Calculated properties

With r2SCAN, we obtain for Ru2TaO6 in P42/mnm a largest atomic moment of 0.85 μB, a magnetisation of 0.00 T, a size of the spin polarisation at Fermi level of 0.00 % and a lead of parallel spins over the best other order of -60 meV per magnetic atom.

With r2SCAN, we obtain for Co2Ir in #164 a largest atomic moment of 2.05 μB, a magnetisation of 0.00 T, a size of the spin polarisation at Fermi level of 0.00 % and a lead of parallel spins over the best other order of -13 meV per magnetic atom.

Calculations on MgNiO2 in #123 with HSE06 yield a largest atomic moment of 1.69 μB, a magnetisation of 0.00 T and a lead of parallel spins over the best other order of -100 meV per magnetic atom.

Calculations on Rb11Na6MoBi5Cl in #157 with r2SCAN+rVV10 (remark: the magnetic order is undecided) yield a largest atomic moment of 2.98 μB, a magnetisation of 0.06 T and a lead of parallel spins over the best other order of -6 meV per magnetic atom.

With r2SCAN, we obtain for Co3PtC in #221 a largest atomic moment of 1.72 μB, a magnetisation of 1.20 T, a size of the spin polarisation at Fermi level of 53 % and a lead of parallel spins over the best other order of 66 meV per magnetic atom.

Calculations on Zr4Mn3Fe2Ni2Ru in #38 with r2SCAN yield a largest atomic moment of 3.21 μB, a magnetisation of 0.79 T, a size of the spin polarisation at Fermi level of 29 % and a lead of parallel spins over the best other order of 12 meV per magnetic atom.

With r2SCAN, we obtain for CaPr2Y2Pt2Bi in I-42m (remark: 4f moments left out) a largest atomic moment of 0.02 μB, a magnetisation of 0.01 T and a size of the spin polarisation at Fermi level of 5 %.

Calculations on Li3Mg5Ti14Si2O32 in P1 with r2SCAN+U (remark: the magnetic order is undecided) yield a largest atomic moment of 0.72 μB and a lead of parallel spins over the best other order of -25 meV per magnetic atom.

With r2SCAN, we obtain for ZrNi4In in F-43m a largest atomic moment of 0.08 μB, a magnetisation of 0.03 T and a size of the spin polarisation at Fermi level of 19 %.

With r2SCAN, we obtain for GdAgCd10O8S4 in #1 (remark: the magnetic order is undecided) a largest atomic moment of 6.84 μB, a magnetisation of 0.20 T and a lead of parallel spins over the best other order of 0.0 meV per magnetic atom.

Calculations on MnAl30HfO48 in #1 with r2SCAN (remark: the magnetic order is undecided) yield a largest atomic moment of 4.05 μB, a magnetisation of 0.09 T and a lead of parallel spins over the best other order of 0.0 meV per magnetic atom.

Calculations on MnCo in #65 with r2SCAN yield a largest atomic moment of 3.39 μB, a magnetisation of 0.00 T, a size of the spin polarisation at Fermi level of 0.00 % and a lead of parallel spins over the best other order of -93 meV per magnetic atom.